Ta$_3$VO$_{10}$ [Cm, monoclinic]
functional: GGA-PBEsol
a-axis lattice constant: 10.58 angstrom
lattice constant b: 5.179 angstrom
c-axis length: 10.15 angstrom
mass density: 5.128 g/cm^3
average nearest-neighbor distance: 1.846 angstrom
angle β between the conventional lattice vectors a and c: 118.6 °

Sr$_3$SiSe [P3m1, trigonal], at 4 gigapascals
functional: GLLB-SC
calculated direct band gap: 1.634 eV